DFT results

Formula	Symmetry	Case	Functional	Remark	Result
Co3Ga2	P4/mmm	(110) surface, 4.0 Å film	GGA-PBEsol	-	avg. NN distance r_NN 2.408 Å; distance between the top and bottom atomic planes of the slab 2.666 Å; minimum atomic pair distance r_min 2.299 Å
WCoPt₂ (100) surface	I4/mmm	d_slab = 5.7 Å	BEEF-vdW	doubtful: it includes the strain energy of another functional's geometry	surface energy γ 2.52 J/m^2
Ba3InSb2O9	P-3m1	-	r²SCAN	-	cell parameter a 5.911 Å; c-axis lattice parameter 7.238 Å
Ba₂ZnO₃	C2/c	substitutional silicon on the oxygen site (site 1 of 4), 1/12 substitution	GGA-PBEsol	-	substitutional energy 5.68 eV
HfTiInAl	I4/mmm	-	HISS	-	electronic DOS in a window of about ±0.4 eV centered on the Fermi energy 0.413 states/eV per atom; G_Hill 78.12 GPa; polycrystalline Young's modulus (Hill) 190.7 GPa; highest zone-center phonon frequency of the computed cell 334.1 1/cm; Voigt-Reuss-Hill Poisson ratio ν_VRH 0.221; longitudinal wave velocity of the polycrystalline aggregate 5.173 km s⁻¹
RuSn₂ (100) surface	I4/mcm	d_slab = 6.4 Å	GGA-PBEsol	-	surface energy γ 1.12 J/m^2
WTiO₄ (001) surface	P2₁	d_slab = 10.1 Å	WC	doubtful: it includes the strain energy of another functional's geometry	surface energy γ 1.87 J/m^2
Hf₂ZrNbS₈	Pm	ultrathin sheet, 1 layer thick	r2SCAN+D3(BJ)	-	electronic DOS in a window of about ±0.2 eV centered on the Fermi energy 0.333 states/eV per atom